Calculated properties

Formula, Space group, Case, Method, Remark, ω_max(Γ) [cm^-1]
TaWSi4, #65, "-2.25% uniaxial strain along [001], other dimensions held", PET-MAD-S 1.6 (machine-learned potential), without LO-TO splitting, 396
Ge3Sb2Se3Te3, #12, -, SevenNet-0 (machine-learned potential), without LO-TO splitting, 182
vanadium(IV) sulfide, -, "ultrathin sheet, +1% biaxial strain in its plane", r2SCAN, without LO-TO splitting, 436
platinum diarsenide, #205, -, PBE, without LO-TO splitting, 273